Simulation summary

crystal, symmetry, case, theory, volume [Å³/atom]
Sn2SSe, I4_1/amd, under 2 GPa, r2SCAN, 25.1